Computed values

Within HSE06-D3(BJ)//r2SCAN+rVV10 with a CCSD(T) cluster correction, the etch step (*N)2(*NH)Si(OH) + H2O(g) + NH3(g) → (*N)2Si(OH)2···*NH2 + NH3(g) (H2O adding across the Si-N back bond (to *NH), with NH3 as the proton's relay) on β-Si3N4(0001) with 6.0 NH2 and 6.0 NH per nm² (1.50 nm² cell) (remark: r2SCAN+rVV10 missed its lab check on barriers; a higher saddle may lie on the way; a lower path may exist; the saddle covers only a later part of the step; the saddle covers only part of the step) is found to have a reverse barrier (from the adsorbed products) of 1.11 eV.
Within ωB97X-D3(BJ), gaseous AsMe2(OSiMe3)⁻ (doublet, in loosely held pieces, anion of: dimethyl(trimethylsiloxy)arsine) (remark: the ion is at best metastable) is found to have a Hirshfeld charge on the As atom of 0.02 e and a Hirshfeld spin population on the As atom of 0.73.
An O atom (bonded to 1 In, 1 Ga and 2 Zn; to 1 In, 1 Ga and 1 Zn without the defect; 2.96 Å from the defect) at an O vacancy with one H 2.7 Å away (charge -1; as H on metal; the missing O was bonded to 2 In and 1 Ga; the metals nearest to the vacant site are In at 1.5 Å, Ga at 1.7 Å, In at 2.9 Å, Zn at 3.2 Å and In at 3.3 Å) in amorphous phase of In-Ga-Zn-O with 3:1:1 cation stoichiometry was studied in r²SCAN (remark: not checked against measurements; a learned potential made the glass; metals trap two of the electrons, and in HSE06 such forms are almost never as stable as charge +1; includes a lasting rearrangement of the glass; without the cell's charged background, about 0.2 eV higher per unit of positive charge; with the core hole its sign may differ), where its initial-state O 1s binding-energy shift (relative to its element's mean in the defect-free film) equals -0.06 eV and its initial-state O 1s binding-energy shift (relative to the same atom without the defect) equals -0.22 eV.
Within PBEsol, intragranular diffusion of Ta in bulk Mo (remark: the same calculation in r2SCAN missed its lab check) is found to have an energy of the substitutional Ta above the most stable state of Ta there of 0.00 eV and an energy of the pair of substitutional Ta and a vacancy on Mo sites above the most stable state of Ta there of 2.98 eV.
Within PBE0-D3(BJ)/SMD//B3LYP-D4, Si-Si cleavage by NH2O⁻(aq) in silicon modeled as the SiH3-SiH3 cluster (3 further explicit waters, etchant at 1 mol/L, associative path) (remark: this method missed its lab check; no saddle was found, so a constrained structure stands in for it) is found to have a Gibbs energy of the first transition state relative to the separated reactants (Si-O forms, 25 °C) of 26.1 kJ/mol.
Within HISS, In on Hf's site near the interface of amorphous HfO2 on amorphous In2O3 (2.2 Å into the amorphous HfO2 from interface 1, at a site bonded to 6 O) (remark: one site in one model; shallow levels aren't counted) is found to have a stable charge with the Fermi level at the VBM of amorphous In2O3 of 1 e and a stable charge with the Fermi level at the CBM of amorphous In2O3 of -1 e.
A Sr_{Si} center in HfSiO4 (I4_1/amd) was studied in r²SCAN (remark: this charge state isn't settled), where its distance from the Sr atom to its nearest neighbour, O (charge -2) equals 2.17 Å and its displacement of the Sr atom from the lattice site (charge -2) equals 0.75 Å.
[Ce(SO3)(H2O)7]⁺ in aqueous solution (capped square antiprismatic, doublet, ligand bound by 2 O; ligand, in any protonation state: sulfite) was studied in B3LYP-D4/C-PCM with no outer waters, where its highest harmonic wavenumber equals 3840 cm-1.
InAlP2 (P-4m2) with 3.12% Ge substitution for P (6.8×10²⁰ cm⁻³) (ordered alloy, periodic array of neutral dopants, at the undoped r2SCAN lattice, no spin-orbit coupling) was studied in LAK on r2SCAN geometries (remark: not checked against measurements), where its calculated mean energy of the minority-spin impurity band in the gap (above the valence band edge) equals 0.66 eV, its calculated bottom of the minority-spin impurity band in the gap (above the valence band edge) equals 0.57 eV, its calculated top of the minority-spin impurity band in the gap (above the valence band edge) equals 0.81 eV, its filling of the minority-spin impurity band in the gap equals 0.0 %, its share on Ge of the minority-spin impurity band in the gap equals 28 % and its share on Ge's neighbors of the minority-spin impurity band in the gap equals 28 %.
Within RPBE on r2SCAN geometries, vacancy-assisted vanadium migration in titanium silicide TiSi (Pnma) (on Ti's site, paired with a vacancy of Ti, axes b < c < a, rich limits set by the pure elements or spontaneous vacancies, ignoring other compounds) (remark: the same calculation in r2SCAN missed its lab check; diffusion in real samples may be far faster) is found to have an activation energy of diffusion with equilibrium vacancies (Ti-rich) of 6.14 eV and an activation energy of diffusion with equilibrium vacancies (Si-rich) of 4.66 eV.
The reaction Si-O + CH3OH → Si-OCH3 + H-O of one molecule with one Si-O bond in porous OSG low-k dielectric (SiCOH) with Si:CH3 = 3:2 (represented by Si27C18O45H54) (at one 1.62 Å bond picked as typical, with the attacked Si bonded to 3 O and 1 C, and the leaving O to 2 Si at an angle of 139° to the bond) was studied in transition-state theory on r2SCAN+rVV10 (remark: not checked against measurements; the glass is a bond-switching model; no tunnelling or back reaction), where its log10 of the prefactor in s⁻¹ (including the zero-point term, 900 °C) equals 11.4.
The As vacancy at the As core of the perfect 60° dislocation in GaAs (F-43m) (Burgers vector 1/2⟨110⟩, line along ⟨110⟩, glide plane (111), core structure: glide set, with a 5/7 ring and a single period, one defect per 16.0 Å of line) was studied in r²SCAN, where its distance of its best site from the core's centre (charge -1) equals 0.6 Å and its excess Voronoi volume of its best site in the clean core (charge -1) equals 8.7 %.
A Zn atom (neighbours O at 1.92, 1.93 and 1.95 Å; H at 1.68 Å; nearest metal In at 2.99 Å; 1.68 Å from the defect) at an O vacancy holding two H (charge 0; as two H on metals; the missing O was bonded to 2 In and 1 Zn; nearest metals Zn at 1.8 Å, In at 1.9 Å, In at 2.4 Å, In at 3.1 Å and Zn at 3.6 Å) in amorphous indium-zinc oxide (1:2 In:Zn) was studied in HSE06 on r2SCAN geometries (remark: such values missed their lab check; a learned potential made the glass), where its quadrupole coupling C_Q of ⁶⁷Zn equals 15.1 MHz and its field-gradient asymmetry η equals 0.76.
The 16 non-hydroxyl O atoms (those within 4 Å of the defect) at two interstitial H from a split H2 (charge 0; as one H on metal and a hydroxyl; the metals nearest to either H are In at 1.7 Å, Zn at 2.5 Å, Ga at 2.6 Å, In at 2.6 Å and Ga at 3.0 Å) in amorphous phase of In-Ga-Zn-O with 2:1:1 cation stoichiometry was studied in r²SCAN (remark: not checked against measurements; a learned potential made the glass; the structure isn't a minimum in HSE06), where its mean initial-state O 1s binding-energy shift (relative to the same atoms without the defect) equals -0.03 eV.
Within ωB97M-V/SMD//B3LYP-D4, the first intermediate in the aqueous cleavage of the Si-O bond of Si(OH)3-OH by H2PO4⁻ (3 further explicit waters, etchant at 1 mol/L, associative path; at this point: adduct) is found to have a Si-O Wiberg bond order (bond to the leaving group) of 0.65, an intrinsic atomic orbital charge on the central Si of 1.87 e and an intrinsic atomic orbital charge on the leaving O of -0.89 e.
Within DD-r2SCAN, the N_{O}–N_{O} center in monoclinic HfO2 (on the O site with 4 Hf neighbours at a mean 2.20 Å and the O site with 4 Hf neighbours at a mean 2.20 Å, net spin 1 μB at charge -1 and 0 μB at charge -2, in a metastable form at charge -2) (remark: one charge is never the lowest (negative U); the pair isn't bound at some charges) is found to have a transition level above valence band (-1/-2) of 2.47 eV and a transition level below conduction band (-1/-2) of 4.11 eV.
the reaction CoCp2(g) + 10 H2O2(g) → Co(s) + 10 CO2(g) + 15 H2(g) was studied in r2SCAN+rVV10//rev-vdW-DF2 (remark: this method missed its lab check, putting depositions too far uphill), where its electronic reaction energy equals -26.85 eV, its reaction free energy with each gas at 1 bar (200 °C) equals -37.27 eV, its reaction free energy with each gas at 1 bar (300 °C) equals -38.87 eV and its reaction free energy with each gas at 1 bar (400 °C) equals -40.48 eV.
a single Mn atom adsorbed at the B step edge (triangular microfacet) of Ag(111) was studied in r2SCAN+rVV10 (remark: this method missed its lab check on metal adatoms), where its adsorption energy at the step's foot, from the free atom (negative if bound) equals -2.794 eV.
Within r2SCAN+rVV10//rev-vdW-DF2, the reaction Ni(CH2CHCH2)(Cp)* → Ni(cyclo[CCHCHCHCH])(CH2CHCH2)* + H* on Ni-terminated δ-Ni2Si(100) (axes b < a < c) precovered with 7.6 H per nm² (1.05 nm² cell) (remark: the same calculation in rev-vdW-DF2 missed its lab check on clean surfaces' barriers; the layer rearranges into a higher form than its reference, and a lower one may exist; DFT didn't follow the whole path; it binds differently on the clean surface) is found to have an energy of the transition state less that on the clean surface, both relative to the gas of 1.19 eV.
Within DD-r2SCAN, a Sc_{Y} center in cubic Y2O3 (Ia-3) (on the Y site with 6 O neighbours at a mean 2.28 Å, net spin 0 μB at charge 0 and 1 μB at charge -1) (remark: from an extrapolated curve; such barriers missed their lab check, and real ones can be far lower) is found to have a classical capture barrier from the configuration-coordinate curves (electron capture at charge 0) of 0.10 eV and a Marcus capture barrier (electron capture at charge 0) of 0.10 eV.
The Ti_{In}–N_{O} center in bixbyite In2O3 (Ia-3) (charge +3, spin 1/2, on the In site with 6 O at a mean 2.19 Å, about C1 symmetry, nucleus: Ti with 5 O at 1.94 to 2.00 Å and 1 N at 1.97 Å, part of the defect, 1.97 Å from the atom with the most spin) was studied in PBEsol on HSE06 geometries, where its net spin on the atom (in its Voronoi cell) equals -0.006 electrons.
Within r²SCAN, an Au_{Zr} center in baddeleyite (ZrO2) (net spin 1 μB at charge -2 and 0 μB at charge -3, in a metastable form at charge -3) (remark: the host also self-traps holes; such values missed their lab check) is found to have an emission width at 0 K (hole capture at charge -3) of 0.48 eV.
Within HSE06 on r2SCAN geometries, InAlP2 (P-4m2) at a substitutional Sn doping level of 1.4×10²¹/cm³ (12.5% of Al positions) (ordered alloy, periodic array of neutral dopants, at the undoped r2SCAN lattice, no spin-orbit coupling) (remark: not checked against measurements; its carriers are neither clearly free nor bound) is found to have a calculated mean energy of the majority-spin Sn s level in the gap (above the valence band edge) of 2.01 eV, a calculated bottom of the majority-spin Sn s level in the gap (above the valence band edge) of 1.82 eV, a calculated top of the majority-spin Sn s level in the gap (above the valence band edge) of 2.10 eV, a filling of the majority-spin Sn s level in the gap of 100 % and a share on Sn of the majority-spin Sn s level in the gap of 31 %.
Within r²SCAN, the Cu_{i}–Ga_{Si} center in α-quartz SiO2 (P3_221) (charge 0) (remark: such values missed their lab check) is found to have an initial-state O 1s binding-energy shift from the perfect crystal (one atom 3.4 Å from the defect's centre) of 0.60 eV, an initial-state Si 2p binding-energy shift from the perfect crystal (one atom 3.5 Å from the defect's centre) of -0.50 eV, an initial-state O 1s binding-energy shift from the perfect crystal (one atom 3.6 Å from the defect's centre) of 0.01 eV, an initial-state O 1s binding-energy shift from the perfect crystal (one atom 3.7 Å from the defect's centre) of 0.27 eV, an initial-state Si 2p binding-energy shift from the perfect crystal (one atom 3.8 Å from the defect's centre) of -0.50 eV and an initial-state Si 2p binding-energy shift from the perfect crystal (one atom 4.0 Å from the defect's centre) of 0.45 eV.